r²SCAN+rVV10 gives AlN in the flat-layer P6_3/mmc-type hexagonal structure (planarity imposed), with Zn on 6.25% and W on 2.08% of cation sites (cell and ions relaxed to zero stress, single Al44Zn3WN48 SQS cell) (remark: not checked against measurements) a lattice constant a of 3.300 Å and a unit-cell edge c of 4.187 Å. transition-state theory on rev-vdW-DF2//r²SCAN+rVV10 predicts that H2O adsorbed on a full inhibitor layer of trimethoxy(propyl)silane (bound by Si(nPr)(OMe)3 + H* → SiC5H13O2* + CH4O; 1.6 per nm²) on amorphous Ta2O5 with 4.7 OH/nm² (1.27 nm² periodic slab model) (remark: r2SCAN+rVV10 missed its lab check on layers' densities and losses; one patch of a glass that a learned potential made; the slab has a lower form) has a molecular desorption activation energy from the local Arrhenius slope at 250 °C of 0.40 eV, a log10 of the first-order rate constant for molecular desorption in s⁻¹ at 150 °C of 10.7, a log10 of the first-order rate constant for molecular desorption in s⁻¹ at 250 °C of 11.7, a log10 of the first-order rate constant for molecular desorption in s⁻¹ at 350 °C of 12.3 and a log10 of the first-order rate constant for molecular desorption in s⁻¹ at 450 °C of 12.7. r²SCAN molecular dynamics predicts that a recoiling O atom in MgO (Fm-3m) (bonded to 6 Mg, 184-atom cell at 0 K, kicked about 3° off [100], 3° from pointing at a bonded neighbour, on a line that passes 0.1 Å from the Mg atom 2.1 Å ahead, one trajectory after a recoil of 106 eV) has a PKA kinetic energy at t = 2.52 fs of 91.05 eV, a PKA kinetic energy at t = 3.83 fs of 45.85 eV, a PKA kinetic energy at t = 5.47 fs of 3.33 eV, a PKA kinetic energy at t = 8.35 fs of 7.82 eV, a PKA kinetic energy at t = 12.19 fs of 9.75 eV and a PKA kinetic energy at t = 18.81 fs of 8.99 eV. ωB97M-V/SMD//B3LYP-D4 predicts that the breaking of the Si–N bond by an aqueous HF2⁻ ion in a Si(OSiH3)2(OH)-NHSiH3 cluster representing silicon oxynitride (3 additional explicit water molecules, 1 M etchant, associative mechanism) (remark: this method missed its lab check; a lower path may exist; ωB97M-V's Si-N barriers are far below those from measured etch rates) has an activation free energy at 25 °C (largest rise from the reactants or any earlier minimum) of 55.4 kJ mol⁻¹, a log10 of the per-bond transition state theory rate in s⁻¹ at 25 °C in 1 M etchant of 3.1 and a log10 of the bimolecular Eyring rate constant per bond (L mol⁻¹ s⁻¹, 25 °C, dilute limit) of 3.1. ωB97M-V//ωB97X-D3(BJ) predicts that the splitting of a free, rearranged RuH2Cl2⁺ ion into neutral RuH2Cl and a singly charged chlorine cation (remark: not checked against measurements; a species has a lower, rearranged form) has an energy change on dissociation at 0 K of 7.60 eV. DFT (r2SCAN) gives (O2)_i in amorphous In–Ga–Zn–O (In:Ga:Zn = 4:1:1) (charge -2, as a peroxide ion, with O bonded to Zn at 2.13 Å, In at 2.29 Å, In at 2.39 Å, and O bonded to Ga at 1.89 Å, In at 2.29 Å) (remark: a learned potential made the glass) a distance between the two bonded oxygen atoms of 1.490 Å, a harmonic wavenumber of the highest localised defect vibration (host immobilised) of 884 1/cm and an average Bader charge of those O atoms of -0.72 e. DFT (PBEsol) predicts that polar orthorhombic HfO2 (space group Pca2_1) with 6.25% of the cations replaced by Sc and 3.12% of the anions replaced by F (cell and ions relaxed to zero stress, single Hf30Sc2O62F2 SQS cell) (remark: not checked against measurements) has a lattice constant a of 5.226 Å, a unit-cell parameter b of 5.017 Å and a unit-cell edge c of 5.048 Å. LC-ωPBE-D3(BJ)/SMD//B3LYP-D4 gives Si-N bond breaking by H2O, with assistance from H3PO4, in the water-solvated Si(CH3)(NH2)2-NHSiH3 cluster model of SiCN (3 additional explicit water molecules, 1 M etchant, associative mechanism) (remark: this method missed its lab check; probably overstates the barrier, as another protonated group would leave first; ωB97M-V's Si-N barriers are far below those from measured etch rates) an activation free energy at 25 °C (largest rise from the reactants or any earlier minimum) of 45.6 kJ mol⁻¹ and a log10 of the per-bond transition state theory rate in s⁻¹ at 25 °C in 1 M etchant of 4.8. scalar-relativistic LDA gives a two-atom system of uncharged Br and Sn in free space (lowest potential curve found, separated-atom asymptote set to zero) (remark: not checked against measurements) a V(r = 2.2 Å) of -3.599 eV. rev-vdW-DF2//r²SCAN+rVV10 predicts that iPrOH adsorbed on Si(100)-(2×1), with one NH2 and one H on each dimer, and every NH2 on the same side of the row (molecular adsorbate, areal density 0.85 nm⁻²) (remark: not checked against measurements) has a ΔE_ads (negative means binding) of -0.65 eV. PBEsol on rescaled r²SCAN geometries predicts that the V_Al–O complex in CoAl (Pm-3m) (O adjacent to 1 Co and 4 Al, one Co_Al antisite formed by Co vacating its own site, E_f(vacancy) included, reference states: O2 gas for O, the pure element for removed Al) (remark: not checked against measurements; run without spin, though r2SCAN would give the crystal moments; run without spin, though it lies lower with spin) has a heat of solution without zero-point correction of 1.08 eV and a ZPE-corrected solution energy (ZPE from r2SCAN) of 1.10 eV. rev-vdW-DF2//r²SCAN+rVV10 predicts that the etch step (*O)3SiF + HF(g) + MeOH(g) → (*O)2SiF2 + *OH + CH3OH(g) (HF breaking the Si-O back bond, with MeOH as the proton's relay) on SiO2(101) surface in the α-cristobalite phase with a silanol number of 4.9 OH/nm² (single silanols) (lateral cell size: 1.63 nm²) (remark: not checked against measurements) has a co-adsorption energy of the two reactant molecules (negative if bound) of -1.43 eV, a reaction energy from separated reactants to separated products of 0.23 eV, a reaction energy E_rxn (separated reactants to separated products, best of the sites sampled) of -0.36 eV and a reaction energy from separated reactants to adsorbed products of -0.36 eV.